Within HSE06 on r²SCAN geometries, an In atom (bonded to 5 O at 2.08 to 2.18 Å) in a-InGaZnO$_{4}$ at a low density of 4.75 g/cm³ (defect-free, quenched sample 8) (remark: such values missed their lab check, which had only other elements; a learned potential made the glass) is found to have a quadrupole coupling constant C_Q of ¹¹⁵In of -157 MHz.